Computed values

Cu1 Ni3 Sn1 Tb1 (R3m) / r2SCAN meta-GGA (remark: 4f moments left out; the magnetic order is undecided) / magnetic moment 0.05 μB per atom
Br1 Ti1 (R-3m) / r²SCAN+rVV10 / magnetic moment 0.00 μB per atom
Au2 Cd2 Np1 (C2/m) / r2SCAN meta-GGA / magnetic moment 0.00 μB per atom
NaYSi (Cmcm) / r²SCAN+rVV10 / magnetic moment 0.08 μB per atom
Al2 C4 Ti2 W1 (P63/mmc) / r2SCAN meta-GGA / magnetic moment 0.00 μB per atom
Bi2 Pt1 Rb4 (C2/m) / r²SCAN+rVV10 / magnetic moment 0.00 μB per atom
Br2 C1 Sc2 (R-3m) / optB86b-vdW / magnetic moment 0.00 μB per atom
antiperovskite Li3OBr / r2SCAN meta-GGA / magnetic moment 0.00 μB per atom
Cl2 Te1 Zn2 (I-4m2) / r²SCAN+rVV10 / magnetic moment 0.00 μB per atom
Ac1 Si1 Tc1 (P4/nmm) / r2SCAN meta-GGA / magnetic moment 0.00 μB per atom
CrB-type LaGa (Cmcm) / r2SCAN meta-GGA / magnetic moment 0.04 μB per atom
Ca1 Mg1 S2 (R-3m) / r2SCAN meta-GGA / magnetic moment 0.00 μB per atom
Li2SO4 (Cmcm) / r2SCAN meta-GGA / magnetic moment 0.00 μB per atom
Pd1 Tl2 (I4/mcm) / DFT (PBE) / magnetic moment 0.00 μB per atom
Cd1 I4 Pb1 (C2/m) / r²SCAN+rVV10 / magnetic moment 0.00 μB per atom
F8 Pb1 Sn1 (P4/mmm) / r²SCAN+rVV10 / magnetic moment 0.00 μB per atom
Ag1 Pt1 Sr2 (Amm2) / DFT (PBE) / magnetic moment 0.00 μB per atom
Ba2Ru3ZnP4 (P4/nmm) / r²SCAN+rVV10 / magnetic moment 0.00 μB per atom
Hf2 Sb3 Te1 (P4/nmm) / r²SCAN+rVV10 / magnetic moment 0.00 μB per atom
Br3 Ca1 K1 (Cmcm) / r2SCAN meta-GGA / magnetic moment 0.00 μB per atom
Cl3 Hg1 Tl1 (Pnma) / r²SCAN+rVV10 / magnetic moment 0.00 μB per atom
Cs2NaTbCl6 (Fm-3m) / r2SCAN meta-GGA (remark: 4f moments left out) / magnetic moment 0.00 μB per atom
NaLi4 (R-3m) / DFT-LDA / magnetic moment 0.00 μB per atom
As1 Pd1 Sc1 (P4/nmm) / r²SCAN+rVV10 / magnetic moment 0.00 μB per atom